When an O atom (bonded to 1 In and 3 Zn at 1.91 to 2.34 Å) in amorphous indium gallium zinc oxide with an atomic ratio of In:Ga:Zn = 2:1:3 (melt-quench model no. 1, without defects) is calculated with LAK on r2SCAN geometries (remark: such values missed their lab check; a learned potential made the glass), the NQCC C_Q for ¹⁷O is -2.25 MHz.

When an O atom (bonded to 3 In and 1 Ga; to 2 In and 1 Ga without the defect; 3.05 Å from the defect) at an O vacancy holding one H (charge -1; as H on metal; the missing O was bonded to 3 In; nearest metals In at 1.9 Å, In at 2.0 Å, In at 2.2 Å, Zn at 3.0 Å and In at 3.1 Å) in amorphous InGaZnO₄ is calculated with HSE06 on r2SCAN geometries (remark: such values missed their lab check; a learned potential made the glass; it may ionize in a larger cell; metals trap two of the electrons, and in HSE06 such forms are almost never as stable as charge +1), the NQCC C_Q for ¹⁷O is 2.69 MHz.

When an O atom (bonded to 1 In and 2 Ga at 1.89 to 2.21 Å) in a-In-Ga-O (cation ratio In:Ga = 1:1) (melt-quench model no. 3, without defects) is calculated with r²SCAN (remark: such values missed their lab check; a learned potential made the glass), the NQCC C_Q for ¹⁷O is 2.97 MHz and the EFG asymmetry parameter η is 0.66.

When an O atom (bonded to 1 In and 3 Zn at 1.96 to 2.18 Å) in amorphous indium gallium zinc oxide with an atomic ratio of In:Ga:Zn = 4:2:3 (melt-quench model no. 6, without defects) is calculated with HSE06 on r2SCAN geometries (remark: such values missed their lab check; a learned potential made the glass), the NQCC C_Q for ¹⁷O is 1.40 MHz.

When an O atom (bonded to 3 In; 2.18 Å from the defect) at an O vacancy (charge 0; the missing O was bonded to 2 In and 1 Zn; nearest metals In at 2.0 Å, Zn at 2.1 Å, In at 2.6 Å, In at 2.7 Å and Ga at 3.4 Å) in amorphous indium gallium zinc oxide with an atomic ratio of In:Ga:Zn = 3:1:1 is calculated with LAK on r2SCAN geometries (remark: such values missed their lab check; a learned potential made the glass; it may ionize in a larger cell), the NQCC C_Q for ¹⁷O is 1.59 MHz.

We ran r²SCAN on an O atom (bonded to 3 Ga; 3.13 Å from the defect) at an O vacancy (charge 0; the missing O was bonded to 3 Ga; nearest metals Ga at 1.5 Å, Ga at 1.6 Å, Ga at 2.5 Å, Ga at 3.3 Å and Ga at 3.3 Å) in amorphous Ga₂O₃ (remark: such values missed their lab check; a learned potential made the glass) and found that its NQCC C_Q for ¹⁷O is 4.97 MHz and its EFG asymmetry parameter η is 0.42.

When an O atom (bonded to 3 In and 1 Ga; 2.73 Å from the defect) at an O vacancy holding two H (charge +2; as one H on metal and a hydroxyl; the missing O was bonded to 4 In; nearest metals In at 2.1 Å, In at 2.2 Å, In at 2.3 Å, In at 2.6 Å and In at 3.6 Å) in a-In-Ga-O (cation ratio In:Ga = 2:1) is calculated with LAK on r2SCAN geometries (remark: such values missed their lab check; a learned potential made the glass), the NQCC C_Q for ¹⁷O is 2.53 MHz.

We ran r²SCAN on an O atom (bonded to 2 In and 2 Zn; 3.56 Å from the defect) at an O vacancy (charge 0; the missing O was bonded to 1 In and 3 Zn; nearest metals Zn at 1.7 Å, Zn at 1.8 Å, In at 2.0 Å, Zn at 2.4 Å and In at 3.3 Å) in a-In-Zn-O (cation ratio In:Zn = 1:3) (remark: such values missed their lab check; a learned potential made the glass) and found that its NQCC C_Q for ¹⁷O is -1.11 MHz and its EFG asymmetry parameter η is 0.78.

We ran r²SCAN on an O atom (bonded to 1 In, 1 Ga and 2 Zn; 3.57 Å from the defect) at an O vacancy (charge 0; the missing O was bonded to 2 In and 2 Zn; nearest metals In at 1.4 Å, Zn at 1.8 Å, Zn at 2.6 Å, In at 2.6 Å and Zn at 3.1 Å) in amorphous In-Ga-Zn oxide (In:Ga:Zn = 5:1:3) (remark: such values missed their lab check; a learned potential made the glass; the sign means little, as η is near 1) and found that its NQCC C_Q for ¹⁷O is -1.31 MHz and its EFG asymmetry parameter η is 0.92.

We ran r²SCAN on an O atom (bonded to 1 In, 1 Ga and 1 Zn; 2.84 Å from the defect) at an O vacancy holding two H (charge 0; as two H on metals; the missing O was bonded to 3 In; nearest metals In at 2.1 Å, In at 2.1 Å, In at 2.1 Å, Ga at 3.2 Å and Zn at 3.7 Å) in amorphous In-Ga-Zn oxide (In:Ga:Zn = 1:2:1) (remark: such values missed their lab check; a learned potential made the glass) and found that its NQCC C_Q for ¹⁷O is 4.23 MHz and its EFG asymmetry parameter η is 0.59.

When an O atom (bonded to 2 Ga and 2 Zn; 3.88 Å from the defect) at an O vacancy (charge +2; the missing O was bonded to 1 Ga and 3 Zn; nearest metals Ga at 2.1 Å, Zn at 2.2 Å, Zn at 2.4 Å, Zn at 3.1 Å and Zn at 3.1 Å) in a-Ga-Zn-O (cation ratio Ga:Zn = 1:2) is calculated with r²SCAN (remark: such values missed their lab check; a learned potential made the glass), the NQCC C_Q for ¹⁷O is 4.19 MHz and the EFG asymmetry parameter η is 0.42.

When an O atom (bonded to 3 In and 1 Zn; 3.08 Å from the defect) at an O vacancy (charge 0; the missing O was bonded to 1 In and 2 Zn; nearest metals In at 1.8 Å, Zn at 1.8 Å, Zn at 2.2 Å, Zn at 2.8 Å and In at 3.4 Å) in amorphous In-Ga-Zn oxide (In:Ga:Zn = 1:1:2) is calculated with r²SCAN (remark: such values missed their lab check; a learned potential made the glass), the NQCC C_Q for ¹⁷O is 4.13 MHz and the EFG asymmetry parameter η is 0.50.

We ran LAK on r2SCAN geometries on an O atom (bonded to 2 Ga and 1 Zn; 2.86 Å from the defect) at an O vacancy holding two H (charge +2; as one H on metal and a hydroxyl; the missing O was bonded to 1 Ga and 3 Zn; nearest metals Ga at 1.7 Å, Zn at 2.1 Å, Zn at 2.2 Å, Zn at 2.7 Å and Ga at 3.0 Å) in amorphous In-Ga-Zn oxide (In:Ga:Zn = 1:3:2) (remark: such values missed their lab check; a learned potential made the glass; includes a lasting rearrangement of the glass) and found that its NQCC C_Q for ¹⁷O is 5.39 MHz.

When an O atom (bonded to 4 In; to 3 In without the defect; 3.41 Å from the defect) at an O vacancy holding two H (charge +2; as one H on metal and a hydroxyl; the missing O was bonded to 3 In; nearest metals In at 2.1 Å, In at 2.1 Å, In at 2.3 Å, In at 3.4 Å and In at 3.6 Å) in a-In-Zn-O (cation ratio In:Zn = 5:1) is calculated with LAK on r2SCAN geometries (remark: such values missed their lab check; a learned potential made the glass; includes a lasting rearrangement of the glass), the NQCC C_Q for ¹⁷O is 4.22 MHz.

When an O atom (bonded to 1 In and 3 Zn; 3.91 Å from the defect) at an O vacancy (charge 0; the missing O was bonded to 1 In, 1 Ga and 2 Zn; nearest metals In at 1.5 Å, Ga at 1.8 Å, Zn at 1.8 Å, Zn at 2.8 Å and Ga at 3.7 Å) in amorphous In-Ga-Zn oxide (In:Ga:Zn = 2:1:1) is calculated with r²SCAN (remark: such values missed their lab check; a learned potential made the glass; the sign means little, as η is near 1), the NQCC C_Q for ¹⁷O is -1.81 MHz and the EFG asymmetry parameter η is 0.93.

We ran r²SCAN on an O atom (bonded to 1 In and 3 Zn; 3.73 Å from the defect) at interstitial H (charge -1; as H on metal; nearest metals In at 1.9 Å, In at 2.0 Å, Zn at 3.1 Å, Zn at 3.2 Å and In at 3.3 Å) in amorphous In-Ga-Zn oxide (In:Ga:Zn = 2:1:2) (remark: such values missed their lab check; a learned potential made the glass; the structure isn't a minimum in HSE06; usually not the lowest form at this charge) and found that its NQCC C_Q for ¹⁷O is -3.07 MHz and its EFG asymmetry parameter η is 0.17.

We ran LAK on r2SCAN geometries on an O atom (bonded to 4 Zn; to 2 In and 3 Zn without the defect; 3.83 Å from the defect) at an O vacancy (charge 0; the missing O was bonded to 4 In; nearest metals In at 1.7 Å, In at 1.8 Å, In at 2.5 Å, Zn at 2.9 Å and In at 2.9 Å) in a-In-Zn-O (cation ratio In:Zn = 1:2) (remark: such values missed their lab check; a learned potential made the glass; includes a lasting rearrangement of the glass) and found that its NQCC C_Q for ¹⁷O is 2.12 MHz.

When an O atom (bonded to 4 In; 3.14 Å from the defect) at an O vacancy holding two H (charge +2; as one H on metal and a hydroxyl; the missing O was bonded to 2 In, 1 Ga and 1 Zn; nearest metals In at 2.0 Å, In at 2.2 Å, Ga at 2.2 Å, Zn at 2.9 Å and Ga at 3.4 Å) in amorphous In-Ga-Zn oxide (In:Ga:Zn = 3:1:2) is calculated with r²SCAN (remark: such values missed their lab check; a learned potential made the glass), the NQCC C_Q for ¹⁷O is -1.67 MHz and the EFG asymmetry parameter η is 0.80.

When an O atom (bonded to 2 Ga and 1 Zn; to 2 Ga and 2 Zn without the defect; 2.46 Å from the defect) at an O vacancy holding one H (charge +1; as H on metal; the missing O was bonded to 1 In, 2 Ga and 1 Zn; nearest metals Ga at 2.0 Å, Ga at 2.2 Å, Zn at 2.2 Å, In at 2.6 Å and Ga at 2.9 Å) in amorphous indium gallium zinc oxide with an atomic ratio of In:Ga:Zn = 2:3:1 is calculated with r²SCAN (remark: such values missed their lab check; a learned potential made the glass; includes a lasting rearrangement of the glass), the NQCC C_Q for ¹⁷O is 6.16 MHz and the EFG asymmetry parameter η is 0.19.

When an O atom (bonded to 1 In and 2 Ga; 3.80 Å from the defect) at interstitial H (charge -1; as a hydroxyl; nearest metals Ga at 2.3 Å, In at 2.7 Å, Ga at 2.9 Å, In at 2.9 Å and Ga at 2.9 Å) in amorphous indium gallium zinc oxide with an atomic ratio of In:Ga:Zn = 2:2:1 is calculated with r²SCAN (remark: such values missed their lab check; a learned potential made the glass; metals trap two of the electrons, and in HSE06 such forms are almost never as stable as charge +1), the NQCC C_Q for ¹⁷O is 5.20 MHz and the EFG asymmetry parameter η is 0.18.

We ran HSE06 on r2SCAN geometries on an O atom (bonded to 4 In; 3.06 Å from the defect) (the higher in coupling of 2 such) at an O vacancy holding two H (charge 0; as two H on metals; the missing O was bonded to 4 In; nearest metals In at 2.1 Å, In at 2.4 Å, In at 2.7 Å, In at 2.8 Å and In at 3.5 Å) in amorphous In2O3 (remark: such values missed their lab check; a learned potential made the glass; includes a lasting rearrangement of the glass) and found that its NQCC C_Q for ¹⁷O is 2.58 MHz.